Calculated properties

GLLB-SC run on CdHgZn₃Te₅ (Cm, monoclinic), +3% uniaxial strain along [001] finished: hole effective mass (harmonic mean over directions) = 0.167 m_0
GGA-PBEsol run on C15 NaPt₂ (Fd3̄m, cubic), at 2.5 GPa finished: N(E) within ~0.2 eV of E_F = 0.380 states/eV per atom